DFT results

## monoclinic K<sub>2</sub>Ga<sub>2</sub>As<sub>3</sub> [P2<sub>1</sub>/c], +1.5% uniaxial strain parallel to [100]
PBEsol results
hole effective mass m<sub>h</sub>* harmonically averaged over directions: 0.360 m₀
elastic strain energy: 1.136 meV/atom
uniaxial stress (tension positive): 0.944 GPa

## C2Cl3N [Cmc21], at 3 GPa
LDA results
hole effective mass m<sub>h</sub>* harmonically averaged over directions: 1.745 m₀

## triclinic Os<sub>2</sub>Sb<sub>2</sub>TeS [P-1], -3.6% uniaxial strain parallel to [010]
BLYP results
hole effective mass m<sub>h</sub>* harmonically averaged over directions: 0.655 m₀

## monoclinic Ca<sub>4</sub>Bi<sub>4</sub>O<sub>8</sub>IBr<sub>3</sub> [Cm]
PBEsol results
hole effective mass m<sub>h</sub>* harmonically averaged over directions: 1.786 m₀

## cubic ScSn<sub>2</sub>TaO<sub>6</sub> [Fm-3m]
r2SCAN results
hole effective mass m<sub>h</sub>* harmonically averaged over directions: 0.412 m₀

## triclinic Cu<sub>2</sub>CdTiSeS<sub>3</sub> [P1]
r2SCAN results
hole effective mass m<sub>h</sub>* harmonically averaged over directions: 0.998 m₀

## monoclinic Ba<sub>2</sub>TlNbO<sub>6</sub> [C2/m]
PBEsol results
remark: doubtful
hole effective mass m<sub>h</sub>* harmonically averaged over directions: 0.742 m₀

## triclinic C<sub>38</sub>H<sub>40</sub>Cl<sub>6</sub>N<sub>6</sub>O<sub>2</sub>S<sub>2</sub> [P-1], pressure: 0.5 GPa
mBEEF results
hole effective mass m<sub>h</sub>* harmonically averaged over directions: 0.960 m₀

## triclinic C<sub>6</sub>H<sub>11</sub>NSe<sub>5</sub> [P1]
r2SCAN+D3(BJ) results
remark: doubtful
hole effective mass m<sub>h</sub>* harmonically averaged over directions: 3.461 m₀

## orthorhombic PbO
GLLB-SC results
remark: doubtful
hole effective mass m<sub>h</sub>* harmonically averaged over directions: 4.724 m₀

## hexagonal KBaBi [P-62m]
PBEsol results
remark: doubtful: the gap is so narrow that the bands may be inverted
hole effective mass m<sub>h</sub>* harmonically averaged over directions: 0.141 m₀

## triclinic C<sub>9</sub>H<sub>6</sub>AuClN<sub>3</sub>PS<sub>3</sub> [P-1], pressure: 2 GPa
r2SCAN+D4 results
hole effective mass m<sub>h</sub>* harmonically averaged over directions: 1.593 m₀

## LiNbO3-type ZnSnO<sub>3</sub>, -0.75% isotropic strain within the (11-20) plane
BEEF-vdW results
remark: doubtful
hole effective mass m<sub>h</sub>* harmonically averaged over directions: 3.012 m₀

## wurtz-stannite Cu<sub>2</sub>ZnSiS<sub>4</sub>, +1.5% uniaxial strain parallel to [010]
r2SCAN results
hole effective mass m<sub>h</sub>* harmonically averaged over directions: 0.850 m₀
elastic strain energy: 1.165 meV/atom
uniaxial stress (tension positive): 1.460 GPa

## C12H8O2S [C2/c], at 1.5 GPa
SCC-DFTB+LJ (tight binding) results
remark: doubtful
hole effective mass m<sub>h</sub>* harmonically averaged over directions: 7.840 m₀

## orthorhombic SiP [Cmc21]
rev-vdW-DF2 results
hole effective mass m<sub>h</sub>* harmonically averaged over directions: 0.719 m₀